First-principles data

Compound, Symmetry, Case, Theory, Calculated Eg [eV]
Mg₃In₂, "P-3m1, #164", -, LDA, 0.00
GaAl4PAs4, Imm2, at 3 GPa, optB86b-vdW, 1.41